Calculated properties

formula, system, theory, total energy per atom referenced to zero strain [meV/atom], mean in-plane stress (negative in compression) [GPa]
AuBe5-type Ni5U, +3% (001) biaxial strain, LDA+SOC, 18.77, 7.987